* BaSr₂Ca₂Mg [I4̄m2]: LDA density of states within about 0.4 eV of the Fermi level 1.359 states/eV per atom
* Ti₄GaSnN₂ [P6̄m2]: r2SCAN resistivity from phonons at 300 K (in the basal plane) 21.77 μΩ cm, resistivity from phonons at 300 K (along c) 48.73 μΩ cm, electron-phonon coupling constant λ 0.421, electrons' mean free path at 300 K 5.870 nm
* Ag₃NiIn₂ [Pm]: LDA volume 16.6 Å³/atom
* Cs₂CaCl₂I₂ [I4/mmm]: r2SCAN+D3(BJ)-ATM+SOC volume 40.3 Å³/atom